* CrTa2F12 (space group P-1): r2SCAN+U+rVV10 hole effective mass m_h* at 2° from [100] 27 m_e
* Cs₃BaPb₂Cl₉ (space group No. 164): r2SCAN+rVV10 m_h (∥ ab) 0.68 m_e, hole mass parallel to the c-axis 0.67 m_e
* FeOBr (space group Pmmn): r2SCAN+U+rVV10 hole effective mass along a 0.30 m_e, hole mass parallel to the c-axis 3.9 m_e
* Ba5SrTe6 (space group C2/m): r2SCAN+rVV10 hole effective mass along b 0.65 m_e, effective mass of holes at an angle of 12° to [101] 0.66 m_e, effective mass of holes at an angle of 12° to [10−1] 0.67 m_e
* K2LaAcO4 (space group P2/m): r²SCAN hole effective mass m_h* at 3° from [100] 1.2 m_e, hole effective mass along b 1.5 m_e, hole effective mass at 3° from the c* axis 6.8 m_e
* Na6BiF12 (space group P-1): r²SCAN effective mass of holes at an angle of 6° to [10−1] 39 m_e
* Tl3ZrSb3S8 (space group R-3m): r2SCAN+rVV10 m_h (∥ ab) 0.41 m_e, hole mass parallel to the c-axis 0.52 m_e
* C₁₂H₂₁NO₂ (space group No. 2): r2SCAN+rVV10 effective mass of holes at an angle of 25° to [110] 31 m_e, effective mass of holes at an angle of 4° to [1−10] 45 m_e
* Cs₃La₂US₆ (space group No. 12): r2SCAN+rVV10 hole effective mass m_h* at 4° from [100] 17 m_e, hole effective mass along b 41 m_e
* CaNiP2O7 (space group P-1): r2SCAN+U hole effective mass at 40° from the c* axis 8.0 m_e, effective mass of holes at 12° to the b-axis 21 m_e
* ScAlSe₃ (space group No. 40): r2SCAN+rVV10 hole effective mass along a 0.25 m_e, hole mass parallel to the c-axis 1.2 m_e, hole effective mass along b 5.6 m_e
* MnSb₄Se₇ (space group No. 8): r2SCAN+rVV10 hole effective mass along b 0.26 m_e, hole effective mass m_h* at 4° from [100] 0.32 m_e, hole effective mass at 4° from the c* axis 3.7 m_e